Calculated properties

In(C3H5NO2S)(H2O)4⁺ (aq), octahedral, singlet, ligand bound by 1 amine N and 1 thiol S; ligand, in any protonation state: L-cysteinate
functional: B3LYP-D4/C-PCM with 12 explicit outer waters
mean bond length from In to the ligand's amine N: 2.297 Å
mean bond length from In to the ligand's thiol S: 2.496 Å
mean bond length from In to water: 2.236 Å
number of hydrogen bonds donated to the outer waters: 7
number of hydrogen bonds accepted from the outer waters: 4

aqueous [In(C2H7NO)2(H2O)2]³⁺, octahedral, singlet, ligand bound by 2 alcohol OH and 2 amine N, protonated at coordinated alcohol O ×2; ligand, in any protonation state: ethanolamine
functional: B3LYP-D4/C-PCM with 12 explicit outer waters
mean bond length from In to the ligand's amine N: 2.238 Å
mean bond length from In to the ligand's alcohol OH: 2.283 Å
mean bond length from In to water: 2.196 Å
number of hydrogen bonds donated to the outer waters: 8
number of hydrogen bonds accepted from the outer waters: 4